Calculated properties

compound  symmetry  theory  calculated band gap [eV]
Ir3InGa2  P-3m1  DFT-r2SCAN  0.0